{"compound": "rhombohedral Cd5 Se3 Te2", "space_group": "No. 160", "method": "AM05", "remark": "doubtful: it includes the strain energy of another functional's geometry", "enthalpy of formation [eV/atom]": -0.5}
{"compound": "tetragonal YSeF (yttrium fluoroselenide)", "space_group": "No. 129", "method": "r²SCAN+D3(BJ)-ATM", "electron effective mass m* [mₑ]": 0.40}
{"compound": "UIr2", "space_group": "Fd-3m", "system": "Y substituting for U, 1 in 8", "method": "r²SCAN", "remark": "doubtful", "total magnetization of the cell [μB]": 14.42}
{"compound": "monoclinic BaWO₄ (barium tungstate)", "space_group": "No. 15", "system": "point defect Mo_W, 1 in every 4 substituted", "method": "LDA", "remark": "doubtful: it includes the strain energy of another functional's geometry", "substitution energy [eV]": 0.7}
{"compound": "rhombohedral C4 Mg3 N8 Zn1", "space_group": "No. 166", "method": "HSE06", "V/N [A^3/atom]": 11}
{"compound": "tetragonal Au5 Cu1", "space_group": "No. 123", "method": "AM05", "theoretical VBM–CBM gap [eV]": 0.0}
{"compound": "tetragonal Co8 Rh1", "space_group": "No. 139", "system": "(100) facet, 3.7 Å thick layer", "method": "PBEsol+DMFT", "largest paramagnetic-state d-shell local moment at long times [μB]": 1.308, "largest instantaneous d-shell magnetic moment [μB]": 1.801, "quasiparticle mass renormalization": 3.392}
{"compound": "wurtz-stannite AgCd₂GaS₄", "system": "point defect Co_Ga, 1 in every 4 substituted", "method": "r²SCAN", "substitution energy [eV]": 1.9}
{"compound": "cubic Hf1 Rh1 Sc1 Zn1", "space_group": "No. 216", "system": "point defect v_Rh×, 32-atom simulation cell", "method": "r²SCAN", "DOS within ~0.4 eV of EF [states/eV per atom]": 0.661}
{"compound": "trigonal Al2 Ga3 In1 N6", "space_group": "No. 157", "method": "HSE06", "theoretical widest DOS gap near the Fermi level EF [eV]": 3.376, "theoretical energy gap between occupied and unoccupied states [eV]": 3.376}
{"compound": "rhombohedral C1 Sc3", "space_group": "No. 166", "system": "point defect v_Sc× (3-fold site), 36-atom simulation cell", "method": "r²SCAN", "average outward breathing displacement of the defect's nearest neighbours [angstrom]": 0.200, "displacement d_max of the most displaced host atom [angstrom]": 0.207}
{"compound": "orthorhombic Hg1 In4 Se3", "space_group": "No. 31", "system": "(110) facet, 12.0 Å thick layer", "method": "GGA-PBEsol", "EA [eV]": 4.0}
{"compound": "MgGa2", "space_group": "I4/mmm", "system": "(110) surface, 10.7 Å film", "method": "HSE06", "theoretical VBM–CBM gap [eV]": 0.0}
{"compound": "orthorhombic Ag1 Ba1 Cu1 Se2", "space_group": "No. 67", "method": "BEEF-vdW", "V/N [A^3/atom]": 26}
{"compound": "hexagonal Al1 Ni3 U2", "space_group": "No. 194", "system": "(101̄0) facet, 4.5 Å thick layer", "method": "GGA-PBEsol", "theoretical VBM–CBM gap [eV]": 0.0}
{"compound": "tetragonal Ni1 Rh1 Ta1 Zn1", "space_group": "No. 119", "system": "(100) facet, 3.9 Å thick layer", "method": "HSE06", "remark": "doubtful: it includes the strain energy of another functional's geometry", "surface energy γ [J/m2]": 2.2}